Simulation summary

YZrZn (Cmcm), neutral interstitial argon, calculated in a cell of 36 atoms / PBEsol / near-Fermi-level density of states (DOS, window half-width ≈ 0.4 eV) 0.764 states/eV per atom
CoRh4PtNi2 (Cm) / r2SCAN / near-Fermi-level density of states (DOS, window half-width ≈ 0.4 eV) 1.073 states/eV per atom / spin polarization near the Fermi level -27.03 % / maximum atom-resolved spin moment 2.231 μ_B / mixing enthalpy with respect to Cm Co$_5$PtNi$_2$ and Cm Rh$_5$PtNi$_2$ -0.402 meV atom⁻¹
Sc3Fe7Ga2 (C2/m), neutral Sc vacancy (20-fold site), 36-atom cell / r2SCAN / near-Fermi-level density of states (DOS, window half-width ≈ 0.4 eV) 0.697 states/eV per atom / spin polarization near the Fermi level -40.21 % / total magnetization of the cell 40.71 μ_B / maximum atom-resolved spin moment 2.550 μ_B
Ca$_2$Sc$_2$AlZn$_7$ (Pm), dopants on mutually distant sites / HISS (remark: doubtful: the average over energy may be far from the value at the Fermi level itself, and can even change the other way) / near-Fermi-level density of states (DOS, window half-width ≈ 0.4 eV) 0.359 states/eV per atom
NbCrN (P4/nmm), cobalt substitutional on chromium, 1 in every 8 substituted / PBEsol / near-Fermi-level density of states (DOS, window half-width ≈ 0.4 eV) 0.495 states/eV per atom / spin polarization near the Fermi level 2.56 % / total magnetization of the cell 1.98 μ_B / maximum atom-resolved spin moment 1.240 μ_B
pyrite-type RuO$_2$ / r²SCAN+SOC / near-Fermi-level density of states (DOS, window half-width ≈ 0.4 eV) 0.514 states/eV per atom
TaPt2 (I4/mmm) / r2SCAN / near-Fermi-level density of states (DOS, window half-width ≈ 0.4 eV) 0.364 states/eV per atom
MnGaGe (P4/nmm), rhodium substitutional on manganese, 1 in every 8 substituted / r2SCAN / near-Fermi-level density of states (DOS, window half-width ≈ 0.4 eV) 0.436 states/eV per atom / spin polarization near the Fermi level 11.15 % / total magnetization of the cell 17.65 μ_B / maximum atom-resolved spin moment 2.836 μ_B
SrMgCu$_{10}$ (Pmmm), neutral copper self-interstitial, calculated in a cell of 24 atoms / HSEsol / near-Fermi-level density of states (DOS, window half-width ≈ 0.4 eV) 0.270 states/eV per atom
Zr$_5$Ru (C2/m) / rev-vdW-DF2 / near-Fermi-level density of states (DOS, window half-width ≈ 0.4 eV) 1.161 states/eV per atom
Sr$_2$Cu$_3$S$_5$ (Immm) / PBEsol / near-Fermi-level density of states (DOS, window half-width ≈ 0.4 eV) 0.404 states/eV per atom
Mo$_3$Cr (Pm$\bar{3}$n), manganese substitutional on chromium, 1 in every 8 substituted / r2SCAN (remark: doubtful) / near-Fermi-level density of states (DOS, window half-width ≈ 0.4 eV) 0.728 states/eV per atom / spin polarization near the Fermi level 4.35 % / total magnetization of the cell 0.222 μ_B / maximum atom-resolved spin moment 3.010 μ_B
Ni$_9$Hf$_7$Ti$_2$ (Cm) / PBEsol / near-Fermi-level density of states (DOS, window half-width ≈ 0.4 eV) 1.026 states/eV per atom
CaIr$_2$SiGe (P4/nmm), neutral iridium-on-germanium antisite, calculated in a cell of 30 atoms / SG4 / near-Fermi-level density of states (DOS, window half-width ≈ 0.4 eV) 0.418 states/eV per atom
Re$_3$SnS$_4$Te$_4$ (R3m) / HSE06 / near-Fermi-level density of states (DOS, window half-width ≈ 0.4 eV) 0.327 states/eV per atom
TiCo$_2$As$_2$ (P$\bar{3}$m1) / PBEsol / near-Fermi-level density of states (DOS, window half-width ≈ 0.4 eV) 0.842 states/eV per atom
Y4AlS3 (Cmmm), Ga substituting for Al, 1 in 4 / LDA / near-Fermi-level density of states (DOS, window half-width ≈ 0.4 eV) 0.375 states/eV per atom
In3AlAs4 (R-3m), neutral Al-on-As antisite (next to 6 In), 32-atom cell / r2SCAN / near-Fermi-level density of states (DOS, window half-width ≈ 0.4 eV) 0.388 states/eV per atom
Sn$_4$As$_3$S (Cmmm) / optB88-vdW / near-Fermi-level density of states (DOS, window half-width ≈ 0.4 eV) 0.434 states/eV per atom
Hf$_2$MoZn$_2$ (Cmmm), titanium substitutional on molybdenum, 1 in every 7 substituted / rev-vdW-DF2 / near-Fermi-level density of states (DOS, window half-width ≈ 0.4 eV) 0.805 states/eV per atom
Nb3Mo13 (Pm-3m) / r²SCAN+D3(BJ)-ATM (remark: doubtful) / near-Fermi-level density of states (DOS, window half-width ≈ 0.4 eV) 0.455 states/eV per atom
In$_6$Al$_7$ (R$\bar{3}$m) / r2SCAN (remark: doubtful) / near-Fermi-level density of states (DOS, window half-width ≈ 0.4 eV) 0.376 states/eV per atom
CaCu$_4$Si$_3$ (P4/mmm) / EV93 / near-Fermi-level density of states (DOS, window half-width ≈ 0.4 eV) 0.368 states/eV per atom
Cd$_3$Y$_3$Au$_2$Ag (P$\bar{6}$2m) / LDA / near-Fermi-level density of states (DOS, window half-width ≈ 0.4 eV) 0.674 states/eV per atom
La$_2$PdCu$_3$As$_4$ (P$\bar{4}$m2), barium substitutional on lanthanum, 1 in every 8 substituted / r²SCAN+SOC / near-Fermi-level density of states (DOS, window half-width ≈ 0.4 eV) 0.329 states/eV per atom
Sr$_2$Si$_3$ (Cmcm) / LDA / near-Fermi-level density of states (DOS, window half-width ≈ 0.4 eV) 0.480 states/eV per atom
YNiZn$_4$ (P$\bar{6}$m2), lithium substitutional on zinc (6-fold site), 1 in every 24 substituted / HSE06 / near-Fermi-level density of states (DOS, window half-width ≈ 0.4 eV) 0.438 states/eV per atom
Zr2CoRuSi2 (C2/m) / r2SCAN / near-Fermi-level density of states (DOS, window half-width ≈ 0.4 eV) 0.528 states/eV per atom / mixing enthalpy with respect to Cmcm ZrCoSi and Cmcm ZrRuSi -9.831 meV atom⁻¹
La$_4$RhO$_7$ (C2/m), neutral oxygen monovacancy (site 3 of 4), calculated in a cell of 36 atoms / HSE06 / near-Fermi-level density of states (DOS, window half-width ≈ 0.4 eV) 0.079 states/eV per atom
HfTiSe$_3$Te (P2$_1$/m), neutral interstitial copper, calculated in a cell of 24 atoms / rev-vdW-DF2 / near-Fermi-level density of states (DOS, window half-width ≈ 0.4 eV) 0.460 states/eV per atom
SrIrIn$_4$ (Pmma) / vdW-DF2 / near-Fermi-level density of states (DOS, window half-width ≈ 0.4 eV) 0.412 states/eV per atom
Ru$_{10}$Pd$_2$Ga$_{11}$Pb (P1) / OFR2 / near-Fermi-level density of states (DOS, window half-width ≈ 0.4 eV) 0.543 states/eV per atom